K2NaLaF6 in P4/mcc, #124 was studied in SCAN (remark: doubtful: it includes the strain energy of another functional's geometry), where its energy relative to the ordered I4/m structure equals 57.54 meV/atom.

Sr2ScNbO6 in P4/mbm, #127 was studied in DFT-HSE06, where its energy relative to the ordered I4/m structure equals 62.97 meV/atom.

ScPb2TaO6 in P4/mbm, #127 was studied in AM05 (remark: doubtful: it includes the strain energy of another functional's geometry), where its energy relative to the ordered I4/m structure equals 15.91 meV/atom.

Within r2SCANh, Sr2TiPtO6 in P4/mbm, #127 (remark: doubtful: it includes the strain energy of another functional's geometry) is found to have an energy relative to the ordered I4/m structure of 19.29 meV/atom.